Calculated properties

When Ru2Hf2C3 in C2/m (on the lattice of Cr2Hf2C3) is calculated with r2SCAN meta-GGA, the average nearest-neighbor distance is 2.044 Å and the average distance from the Ru site to its 4 nearest neighbors is 2.015 Å.
When Ni4Co2AuIn3 in Pm, #6 (+1.5% biaxial strain in the (001) plane, other dimensions held) is calculated with DFT (PBEsol), the average nearest-neighbor distance is 2.470 Å, the distance from cobalt to the closest atom in its first coordination shell is 2.341 Å and the largest Co–ligand distance in the first coordination shell is 3.092 Å.
When Zn2Fe3Ge in R-3m, #166 (spins 120° order) is calculated with DFT (PBEsol), the average nearest-neighbor distance is 2.473 Å.
We ran r2SCAN meta-GGA on Hf2VWC4 in C2/m, #12 (on the lattice of Hf2NbWC4) and found that its average nearest-neighbor distance is 2.226 Å and its average distance from the V site to its 6 nearest neighbors is 2.206 Å.